Simulation summary

| crystal | symmetry | theory | result |
|---|---|---|---|
| LiPuN2 | I41/amd | r2SCAN | average QTAIM charge of Li 0.88 e; average QTAIM charge of Pu 2.15 e; average QTAIM charge of N -1.51 e |
| TlAgSeO4 | I-4 | r2SCAN | average QTAIM charge of Tl 0.81 e; average QTAIM charge of Ag 0.72 e; average QTAIM charge of Se 2.90 e; average QTAIM charge of O -1.11 e |
| GaAsSeS3 | P1 | r2SCAN+rVV10 | average QTAIM charge of Ga 1.23 e; average QTAIM charge of As 1.04 e; average QTAIM charge of Se -0.39 e; average QTAIM charge of S -0.63 e |
| cubic double perovskite Sr2NiIrO6 | - | r2SCAN+U | average QTAIM charge of Sr 1.65 e; average QTAIM charge of Ni 1.43 e; average QTAIM charge of Ir 2.26 e; average QTAIM charge of O -1.17 e |
| Bi2SnSe4 | R-3m | r2SCAN+rVV10 | average QTAIM charge of Bi 1.08 e; average QTAIM charge of Sn 0.96 e; average QTAIM charge of Se -0.78 e |
| BaIr2GaSi | P4/nmm | r2SCAN | average QTAIM charge of Ba 1.24 e; average QTAIM charge of Ir -1.29 e; average QTAIM charge of Ga 0.51 e; average QTAIM charge of Si 0.83 e |
| orthorhombic Ba3In2Ge3 | #63 | r2SCAN | average QTAIM charge of Ba 1.19 e; average QTAIM charge of In -0.02 e; average QTAIM charge of Ge -1.17 e |
| rhombohedral KH3F4 | #167 | r2SCAN | average QTAIM charge of K 0.92 e; average QTAIM charge of H 0.75 e; average QTAIM charge of F -0.79 e |
| orthorhombic BaNpO3 | #62 | r2SCAN+U | average QTAIM charge of Ba 1.57 e; average QTAIM charge of Np 2.47 e; average QTAIM charge of O -1.34 e |
| tetragonal Sc2MgAu | #123 | r2SCAN | average QTAIM charge of Sc 1.35 e; average QTAIM charge of Mg -0.34 e; average QTAIM charge of Au -2.35 e |
| triclinic La3Te4O10Cl5 | #2 | r2SCAN | average QTAIM charge of La 2.22 e; average QTAIM charge of Te 2.40 e; average QTAIM charge of Cl -0.75 e; average QTAIM charge of O -1.25 e |
| orthorhombic SrTi2O5 | #63 | r2SCAN | average QTAIM charge of Sr 1.64 e; average QTAIM charge of Ti 2.33 e; average QTAIM charge of O -1.26 e |
| ZnAl | P4/nmm | r2SCAN | average QTAIM charge of Zn -0.29 e; average QTAIM charge of Al 0.29 e |
| tetragonal Ta4GaGe | #124 | r2SCAN | average QTAIM charge of Ta 0.63 e; average QTAIM charge of Ga -1.18 e; average QTAIM charge of Ge -1.34 e |
| hexagonal Hf4GeC3 | #194 | r2SCAN | average QTAIM charge of Hf 1.90 e; average QTAIM charge of Ge -1.19 e; average QTAIM charge of C -2.14 e |
| tetragonal Ba2RhPd3Sb4 | #115 | r2SCAN | average QTAIM charge of Ba 1.30 e; average QTAIM charge of Rh -0.59 e; average QTAIM charge of Pd -0.62 e; average QTAIM charge of Sb -0.04 e |
| rhombohedral BaSr3Pd8 | #160 | r2SCAN | average QTAIM charge of Ba 1.14 e; average QTAIM charge of Sr 1.33 e; average QTAIM charge of Pd -0.64 e |
| TlBaVF6 | P3m1 | r2SCAN+U | average QTAIM charge of Tl 0.89 e; average QTAIM charge of Ba 1.76 e; average QTAIM charge of V 2.10 e; average QTAIM charge of F -0.79 e |
| monoclinic Mg5InBi4 | #12 | r2SCAN+rVV10 | average QTAIM charge of Mg 1.49 e; average QTAIM charge of In 0.40 e; average QTAIM charge of Bi -1.96 e |
| monoclinic Co5CuGa6 | #10 | r2SCAN | average QTAIM charge of Co -0.31 e; average QTAIM charge of Cu -0.19 e; average QTAIM charge of Ga 0.29 e |
| Cu15Au4Ge | P4/mmm | r2SCAN | average QTAIM charge of Cu 0.16 e; average QTAIM charge of Au -0.59 e; average QTAIM charge of Ge -0.08 e |
| monoclinic Ru2Rh6Pt | #12 | r2SCAN | average QTAIM charge of Ru 0.27 e; average QTAIM charge of Rh -0.02 e; average QTAIM charge of Pt -0.39 e |
| monoclinic Ba3Sn2P4 | #14 | r2SCAN+rVV10 | average QTAIM charge of Ba 1.37 e; average QTAIM charge of Sn 0.66 e; average QTAIM charge of P -1.36 e |
| triclinic P2TeO7 | #2 | r2SCAN | average QTAIM charge of P 3.88 e; average QTAIM charge of Te 2.68 e; average QTAIM charge of O -1.49 e |
| triclinic NiSnOS | #2 | r2SCAN | average QTAIM charge of Ni 0.89 e; average QTAIM charge of Sn 1.30 e; average QTAIM charge of O -1.26 e; average QTAIM charge of S -0.93 e |
| tetragonal IrAuZn2 | #123 | r2SCAN | average QTAIM charge of Ir -0.71 e; average QTAIM charge of Au -0.55 e; average QTAIM charge of Zn 0.63 e |
| orthorhombic calcium pyroniobate | #36 | r2SCAN | average QTAIM charge of Ca 1.64 e; average QTAIM charge of Nb 2.84 e; average QTAIM charge of O -1.28 e |
| Nb2Ru5AlSi2 | P4/mbm | r2SCAN | average QTAIM charge of Nb 1.31 e; average QTAIM charge of Ru -1.29 e; average QTAIM charge of Al 1.95 e; average QTAIM charge of Si 0.94 e |
| Ba2NpTaO6 | C2/m | r2SCAN+U | average QTAIM charge of Ba 1.57 e; average QTAIM charge of Np 2.13 e; average QTAIM charge of Ta 2.97 e; average QTAIM charge of O -1.38 e |
| Sc2NiSi2 | C2/m | r2SCAN | average QTAIM charge of Sc 1.52 e; average QTAIM charge of Ni -0.87 e; average QTAIM charge of Si -1.08 e |
| monoclinic Y2FeCoGe2C | #8 | r2SCAN | average QTAIM charge of Y 1.73 e; average QTAIM charge of Fe 0.09 e; average QTAIM charge of Co -0.15 e; average QTAIM charge of Ge -0.96 e; average QTAIM charge of C -1.47 e |
| TaNi2Se6 | C2/m | r2SCAN+rVV10 | average QTAIM charge of Ni 0.52 e; average QTAIM charge of Ta 1.86 e; average QTAIM charge of Se -0.48 e |